Computed values

We ran r²SCAN+D3(BJ) on ScHSSe [Cmc21] (+1% biaxial strain in the (010) plane) and found that its directional harmonic mean hole mass ⟨1/mh*⟩⁻¹ is 0.526 m_e, its median energy of optical transitions is 5.202 eV, its strain energy per atom is 1.424 meV/atom and its average in-plane stress (σxx + σyy)/2 (tensile > 0) is 1.099 GPa.
When CuC2N3 [Cmcm] (+2% uniaxial strain along [001], other dimensions held) is calculated with rev-vdW-DF2 (remark: doubtful), the directional harmonic mean hole mass ⟨1/mh*⟩⁻¹ is 1.102 m_e.
When orthorhombic Ba3 O9 Ti2 Zr1 [Amm2] (at p = 3 GPa) is calculated with r²SCAN+rVV10 (remark: doubtful), the directional harmonic mean hole mass ⟨1/mh*⟩⁻¹ is 1.393 m_e.
We ran LDA on rhombohedral Li1 Se2 V1 [R3m] (ε_biax = +0.75% in the (0001) plane) and found that its directional harmonic mean hole mass ⟨1/mh*⟩⁻¹ is 1.197 m_e, its strain energy per atom is 0.954 meV/atom and its average in-plane stress (σxx + σyy)/2 (tensile > 0) is 1.370 GPa.